DFT results

PtSeS on Mo0.75W0.25Se2 was studied in r²SCAN+rVV10 with HSE06 band edges, where its conduction band discontinuity ΔE<sub>c</sub> (positive if higher in PtSeS) equals -0.753 eV.
Within r²SCAN+rVV10 with HSE06 band edges, a bilayer with BiOCl on top of WTeSe is found to have a conduction band discontinuity ΔE<sub>c</sub> (positive if higher in BiOCl) of -0.766 eV.
Within r²SCAN+rVV10 with HSE06 band edges, a bilayer with SnS on top of WTeSe is found to have a conduction band discontinuity ΔE<sub>c</sub> (positive if higher in SnS) of 0.889 eV.
Within r²SCAN+rVV10 with HSE06 band edges, a bilayer with BiOCl on top of PtSeS is found to have a conduction band discontinuity ΔE<sub>c</sub> (positive if higher in BiOCl) of -0.120 eV.
a bilayer with MgAl<sub>2</sub>S<sub>4</sub> on top of PtSe<sub>2</sub> was studied in r²SCAN+rVV10 with HSE06 band edges, where its conduction band discontinuity ΔE<sub>c</sub> (positive if higher in MgAl<sub>2</sub>S<sub>4</sub>) equals 1.13 eV.
a bilayer with ZrSeS on top of MoSeTe was studied in r²SCAN+rVV10 with HSE06 band edges (remark: unreliable, as it has next to no gap), where its conduction band discontinuity ΔE<sub>c</sub> (positive if higher in ZrSeS) equals -1.32 eV.
a bilayer with LaOBr on top of In2Se3-down was studied in r²SCAN+rVV10 with HSE06 band edges, where its conduction band discontinuity ΔE<sub>c</sub> (positive if higher in LaOBr) equals 1.62 eV.
Within r²SCAN+rVV10 with HSE06 band edges, a bilayer with YOBr on top of WSe<sub>2</sub> is found to have a conduction band discontinuity ΔE<sub>c</sub> (positive if higher in YOBr) of 1.35 eV.
a bilayer with WSi<sub>2</sub>N<sub>4</sub> on top of PtSTe was studied in r²SCAN+rVV10 with HSE06 band edges, where its conduction band discontinuity ΔE<sub>c</sub> (positive if higher in WSi<sub>2</sub>N<sub>4</sub>) equals 0.707 eV.
Within r²SCAN+rVV10 with HSE06 band edges, a bilayer with WTe<sub>2</sub> on top of MoSeS is found to have a conduction band discontinuity ΔE<sub>c</sub> (positive if higher in WTe<sub>2</sub>) of 0.694 eV.
Within r²SCAN+rVV10 with HSE06 band edges, a bilayer with MgCl<sub>2</sub> on top of W<sub>0.25</sub>Mo<sub>0.75</sub>Se<sub>2</sub> is found to have a conduction band discontinuity ΔE<sub>c</sub> (positive if higher in MgCl<sub>2</sub>) of 1.98 eV.
Within r²SCAN+rVV10 with HSE06 band edges, a bilayer with W<sub>0.25</sub>Mo<sub>0.75</sub>Se<sub>2</sub> on top of HfSe<sub>2</sub> is found to have a conduction band discontinuity ΔE<sub>c</sub> (positive if higher in W0.25Mo0.75Se2) of 0.962 eV.
Within r²SCAN+rVV10 with HSE06 band edges, GeH on GaTe is found to have a conduction band discontinuity ΔE<sub>c</sub> (positive if higher in GeH) of 0.364 eV.
a bilayer with InOBr on top of MoSTe was studied in r²SCAN+rVV10 with HSE06 band edges, where its conduction band discontinuity ΔE<sub>c</sub> (positive if higher in InOBr) equals -0.938 eV.
CdCl2 on In2Se3-tet was studied in r²SCAN+rVV10 with HSE06 band edges, where its conduction band discontinuity ΔE<sub>c</sub> (positive if higher in CdCl<sub>2</sub>) equals 0.450 eV.
a bilayer with MoSTe on top of GaSe was studied in r²SCAN+rVV10 with HSE06 band edges, where its conduction band discontinuity ΔE<sub>c</sub> (positive if higher in MoSTe) equals 0.0468 eV.
Within r²SCAN+rVV10 with HSE06 band edges, a bilayer with PtTeSe on top of MoSTe (remark: unreliable, as it has next to no gap) is found to have a conduction band discontinuity ΔE<sub>c</sub> (positive if higher in PtTeSe) of -1.03 eV.
Within r²SCAN+rVV10 with HSE06 band edges, a bilayer with ZrSe<sub>2</sub> on top of WSSe is found to have a conduction band discontinuity ΔE<sub>c</sub> (positive if higher in ZrSe<sub>2</sub>) of -1.54 eV.
Within r²SCAN+rVV10 with HSE06 band edges, a bilayer with PtSe<sub>2</sub> on top of HfNBr is found to have a conduction band discontinuity ΔE<sub>c</sub> (positive if higher in PtSe<sub>2</sub>) of -0.0659 eV.
a bilayer with BN on top of PtSe<sub>2</sub> was studied in r²SCAN+rVV10 with HSE06 band edges, where its conduction band discontinuity ΔE<sub>c</sub> (positive if higher in BN) equals 3.02 eV.
a bilayer with PbI<sub>2</sub> on top of WSe<sub>2</sub> was studied in r²SCAN+rVV10 with HSE06 band edges, where its conduction band discontinuity ΔE<sub>c</sub> (positive if higher in PbI<sub>2</sub>) equals -0.740 eV.
Within r²SCAN+rVV10 with HSE06 band edges, a bilayer with GeSe on top of ZrS<sub>3</sub> (remark: unreliable, as it has next to no gap) is found to have a conduction band discontinuity ΔE<sub>c</sub> (positive if higher in GeSe) of 1.42 eV.
Within r²SCAN+rVV10 with HSE06 band edges, a bilayer with W<sub>0.25</sub>Mo<sub>0.75</sub>Te<sub>2</sub> on top of PtSeTe is found to have a conduction band discontinuity ΔE<sub>c</sub> (positive if higher in W0.25Mo0.75Te2) of -0.0302 eV.
a bilayer with MoTe<sub>2</sub> on top of ZrSSe was studied in r²SCAN+rVV10 with HSE06 band edges (remark: unreliable, as it has next to no gap), where its conduction band discontinuity ΔE<sub>c</sub> (positive if higher in MoTe<sub>2</sub>) equals 1.09 eV.
Within r²SCAN+rVV10 with HSE06 band edges, a bilayer with SnS on top of Sb<sub>2</sub>Te<sub>3</sub> is found to have a conduction band discontinuity ΔE<sub>c</sub> (positive if higher in SnS) of 1.41 eV.
Within r²SCAN+rVV10 with HSE06 band edges, a bilayer with CaI<sub>2</sub> on top of MoTeSe is found to have a conduction band discontinuity ΔE<sub>c</sub> (positive if higher in CaI<sub>2</sub>) of 1.73 eV.
Within r²SCAN+rVV10 with HSE06 band edges, a bilayer with WSTe on top of ZrSSe (remark: unreliable, as it has next to no gap) is found to have a conduction band discontinuity ΔE<sub>c</sub> (positive if higher in WSTe) of 1.38 eV.
Within r²SCAN+rVV10 with HSE06 band edges, a bilayer with WSi<sub>2</sub>N<sub>4</sub> on top of PtSSe is found to have a conduction band discontinuity ΔE<sub>c</sub> (positive if higher in WSi<sub>2</sub>N<sub>4</sub>) of 0.899 eV.
a bilayer with SnO on top of HfNCl was studied in r²SCAN+rVV10 with HSE06 band edges, where its conduction band discontinuity ΔE<sub>c</sub> (positive if higher in SnO) equals 1.95 eV.
Within r²SCAN+rVV10 with HSE06 band edges, WSSe on PtTeSe is found to have a conduction band discontinuity ΔE<sub>c</sub> (positive if higher in WSSe) of 1.13 eV.
Within r²SCAN+rVV10 with HSE06 band edges, Mg(OH)2 on MoTe2 is found to have a conduction band discontinuity ΔE<sub>c</sub> (positive if higher in Mg(OH)<sub>2</sub>) of 2.70 eV.
Within r²SCAN+rVV10 with HSE06 band edges, a bilayer with ZrS<sub>2</sub> on top of PdSe<sub>2</sub> is found to have a conduction band discontinuity ΔE<sub>c</sub> (positive if higher in ZrS<sub>2</sub>) of -1.19 eV.